{"formula": "Y3Ir3Sn", "sg": "#63", "xc": "MACE-MPA-0 (machine-learned potential)", "GH [GPa]": 32.17, "modulus of elasticity (Hill average) [GPa]": 87.89, "polycrystalline Poisson's ratio ν (Hill average)": 0.366, "polycrystalline P-wave velocity [km s⁻¹]": 3.833, "transverse elastic wave velocity in the polycrystal [km s⁻¹]": 1.762, "Debye characteristic temperature from elastic data [K]": 210.9}
{"formula": "Mo2TiCrN4", "sg": "#74", "xc": "SevenNet-l3i5 (machine-learned potential)", "incompressibility [GPa]": 276}